Q: What does HSE06 hybrid DFT give for KAgSe (P4/nmm, #129)?
A: The calculated bandgap energy is 1.37 eV.